## Ag3GeF7 [R3m, rhombohedral], ε = +3% along [11-20], all other strain components zero
evGW@r2SCAN results
computed minimum direct band gap: 4.449 eV

## Ni7Ga [I4/mmm, tetragonal], fixed Fe7Ga cell
rMS-RPBEl results
magnetic moment per atom: 0.34 Bohr magnetons per atom

## CsKZn2As2 [P-3m1]
DFT (r2SCAN) results
B_0: 35 GPa

## ScMn2Ge4 [I4/mmm, tetragonal]
HISS results
magnetic moment per atom: 1.15 Bohr magnetons per atom

## Sc4AsSe3 [Cmmm, orthorhombic]
hybrid DFT (HSE06) results
mean density of states in a window of roughly ±0.2 eV centred on E_F: 0.395 states/eV per atom

## Fe4CoSi2 [R-3m, rhombohedral], fixed Fe4CoGe2 cell
DFT-PBEsol results
magnetic moment per atom: 1.19 Bohr magnetons per atom

## SrCaMoO5 [P1, triclinic]
hybrid DFT (HSE06) results
mean atomic volume: 16.3 Å3/atom

## CH3SiNO [Pnma, orthorhombic], at 4 gigapascals
HSE06+D3(BJ) results
frequency of the lowest Γ-point optical mode (negative values denote imaginary frequencies): 75.11 1/cm

## C4H3Cl2NS [P2_1/c, monoclinic], at 1.5 gigapascals
rVV10 results
conduction-band effective mass: 1.47 m₀

## TiAu2Al [P4/mmm, tetragonal]
r2SCAN-L results
magnetic moment per atom: 0.26 Bohr magnetons per atom

## PbCd3S4 [Pm, monoclinic]
hybrid DFT (HSE06) results
remark: doubtful: two programs disagree under PBEsol
computed E_gap: 1.68 eV

## Ti2CoAl5 [P4/mmm, tetragonal], at 3 gigapascals
TASK results
remark: doubtful: the run may have ended in a false, metastable or unconverged electronic or spin state
mean density of states in a window of roughly ±0.2 eV centred on E_F: 0.427 states/eV per atom
spin polarization near the Fermi level: -33.99 %
maximum site-projected spin moment: 1.331 Bohr magnetons

## Ti2NbN3 [Immm, orthorhombic], (010) in-plane biaxial strain of -2%
DFT (r2SCAN) results
length of lattice vector a: 2.971 Å
unit-cell parameter b: 4.336 Å
unit-cell parameter c: 8.968 Å
theoretical density: 6.630 g/cm^3
mean nearest-neighbour (NN) spacing: 2.087 Å
d_min(N–first shell): 2.066 Å

## C6F4S4 [P21/c]
rVV10 results
hole eff. mass (directional harmonic avg.): 1.878 m₀

## Hf2Zr4CoSn2 [Amm2, orthorhombic]
hybrid DFT (HSE06) results
mean atomic volume: 21.0 Å3/atom

## Li7TaO6 [R3, rhombohedral], (10-10) in-plane biaxial strain of +0.5%
DFT (r2SCAN) results
hole eff. mass (directional harmonic avg.): 1.218 m₀
strain energy: 0.229 meV/atom
average in-plane normal stress (+ tensile, − compressive): 1.045 GPa

## 2H-tantalum(IV) sulfide, +1% (0001) biaxial strain, out-of-plane dimension fixed
DFT (LDA) results
computed E_gap: 0.00 eV

## MnFe2Ni [P4/mmm, tetragonal], (001) in-plane biaxial strain of -1.6%
DFT-PBEsol results
remark: doubtful
magnetic moment per atom: 0.66 Bohr magnetons per atom

## A15 niobium-germanium, -1.5% (111) biaxial strain, out-of-plane dimension fixed
MS2 results
remark: doubtful: the cells may differ in a second way, such as a distortion that only some of them made, so their differences needn't come from the stated change
mean density of states in a window of roughly ±0.2 eV centred on E_F: 1.290 states/eV per atom

## Ag2CoSnS4 [I-4]
DFT-PBEsol results
theoretical density: 5.054 g/cm^3
mean nearest-neighbour (NN) spacing: 2.306 Å
length of lattice vector a: 5.621 Å
unit-cell parameter c: 10.85 Å
average distance from the Co site to its 4 nearest neighbors: 2.200 Å

## KLaRu2O6 [C2/m, monoclinic]
DFT-PBEsol results
formation energy per atom: -1.54 eV/atom

## NbRuCoIr [F-43m, cubic]
DFT-PBEsol results
remark: without LO-TO splitting
ω_max(Γ): 161 1/cm

## Mn6AlGa [P-4m2], on the lattice of V6AlGa
DFT-PBEsol results
remark: doubtful
mean density of states in a window of roughly ±0.4 eV centred on E_F: 1.364 states/eV per atom
spin polarization near the Fermi level: 2.37 %
maximum site-projected spin moment: 2.545 Bohr magnetons

## Ag6Au2In [Immm, orthorhombic], fixed Cu2Ag6In cell
r2SCAN+rVV10 results
mean density of states in a window of roughly ±0.2 eV centred on E_F: 0.256 states/eV per atom

## ordered GaSe0.625S0.375 [P3m1, trigonal], +2% (0001) biaxial strain, out-of-plane dimension fixed
GLLB-SC results
computed E_gap: 1.67 eV

## tin(IV) sulfide [R-3m, rhombohedral], (10-10) in-plane biaxial strain of +0.5%
r2SCAN+D3(BJ) results
length of lattice vector a: 3.659 Å
unit-cell parameter c: 53.77 Å
theoretical density: 4.369 g/cm^3
mean nearest-neighbour (NN) spacing: 2.566 Å
d_min(Sn–first shell): 2.565 Å
maximum distance from Sn to its first-shell neighbors: 2.574 Å
measured: unstrained SnS2 (18R, R-3m): a = 3.647, c = 53.118 Å; unstrained SnS2 (berndtite, P-3m1): density = 4.5 g/cm³ (synthetic)

## ordered Sn0.3Si0.7 [Cm, monoclinic]
DFT (r2SCAN) results
mean atomic volume: 24.1 Å3/atom

## Ta5Ru [Cmmm, orthorhombic]
DFT (LDA) results
mean density of states in a window of roughly ±0.2 eV centred on E_F: 0.801 states/eV per atom

## Ba5Cd [C2/m, monoclinic]
hybrid DFT (HSE06) results
mean atomic volume: 57.4 Å3/atom

## Mo5SSe4Te5 [P3m1, trigonal]
r2SCAN+rVV10 results
remark: doubtful: the average over energy may be far from the value at the Fermi level itself, and can even change the other way
mean density of states in a window of roughly ±0.4 eV centred on E_F: 0.503 states/eV per atom

## Ba3SrNi4O8 [Imm2, orthorhombic], [001] axis strained uniaxially by +0.5%
AM05 results
remark: doubtful: the gap is so narrow that the bands may be crossed or inverted
computed minimum direct band gap: 0.158 eV

## Os4IrCoSi2 [P-4m2, tetragonal], fixed Mo4IrCoSi2 cell
DFT (r2SCAN) results
mean density of states in a window of roughly ±0.2 eV centred on E_F: 0.871 states/eV per atom
spin polarization near the Fermi level: 2.79 %
maximum site-projected spin moment: 2.015 Bohr magnetons